Computed values

When substitutional Co on the Ga site in ordered Ga0.75Al0.25P (P-43m, No. 215) (alloy with ordered site occupancies) is calculated with DD-RSH-CAM, the d_min(Co–P), q = 0 is 2.38 Å, the distance of the Co atom from the lattice site, charge 0 is 0.01 Å, the d_min(Co–P), q = -1 is 2.39 Å and the distance of the Co atom from the lattice site, charge -1 is 0.00 Å.